Calculations on ZnPtO3 (R3c) with HSE06 yield a computed band gap of 2.46 eV. With r2SCAN, we obtain for TiRuPdGa (I-4m2) (in the unit cell of ZrRuPdGa) a computed band gap of 0.00 eV. Calculations on Ca2Si3 (Immm) with HSE06 yield a computed band gap of 0.00 eV. Calculations on Pb2CdS2Te (Cm) with HSE06 yield a computed band gap of 0.96 eV. Calculations on Pd5AgS (P4/mmm) with HISS yield a computed band gap of 0.00 eV. Calculations on Zr6Ta3Ir2Rh (Cmmm) (+1.5% equibiaxial strain in (100)) with HSE06 yield a computed band gap of 0.00 eV. Calculations on KSnFI2 (P21/m) (-3% equibiaxial strain in (001)) with GW (G₀W₀@r²SCAN) yield a computed band gap of 4.09 eV. With PBEsol, we obtain for Ba2GeS2Se2 (P21/m) a computed band gap of 1.73 eV. With PBEsol, we obtain for Rb3ClI2 (Immm) a computed band gap of 3.78 eV. With HSE06, we obtain for NbIrSi (F-43m) (on the lattice of NbIrGe) a computed band gap of 1.19 eV. With HSE06, we obtain for ZrPdGeSi (Pmn21) a computed band gap of 0.00 eV. With rVV10, we obtain for Th3Te3H3IBr2 (Cm) a computed band gap of 1.80 eV. With HSE06, we obtain for Ca2ScTaO6 (R-3) a computed band gap of 5.35 eV. Calculations on BaMgOS (P63mc) (on the lattice of BaCdOS) with r2SCAN yield a computed band gap of 3.70 eV. Calculations on L10 MnPd (P4/mmm) (uniaxial strain ∥ [110]: -0.75%) with LDA yield a computed band gap of 0.00 eV. With r2SCAN, we obtain for Al2CO (P-4m2) a computed band gap of 1.40 eV. Calculations on orthorhombic WSnO4 (+2.25% equibiaxial strain in (100), other strain components zero) with HSE06 (remark: doubtful: two programs disagree under PBEsol) yield a computed band gap of 2.65 eV. When unstrained WSnO4 (α (orthorhombic), Pnna) is measured, the band gap is 1.7 eV (indirect, approximate). Calculations on CoAgTe4 (P2/m) (at 0.5 GPa) with HSE06 yield a computed band gap of 0.00 eV. With HSE06, we obtain for SrCaCu2Si2 (P4mm) (in the unit cell of SrCaIr2Si2) a computed band gap of 0.00 eV. Calculations on ScTaO4 (P21/c) with mTASK yield a computed band gap of 3.95 eV. With B3LYP, we obtain for AuCd2GaTe4 (I-42m) a computed band gap of 0.82 eV. With r²SCAN-L, we obtain for In4Cu4BiSb3 (P-43m) a computed band gap of 0.00 eV. Calculations on alpha-cristobalite SiO2 (P41212) with M05-2X yield a computed band gap of 10.54 eV. When SiO2 (phase not stated) is measured, the band gap is 9.0 eV (indirect). With SOGGA11, we obtain for Y4SiGe3O14 (Pm) a computed band gap of 5.14 eV.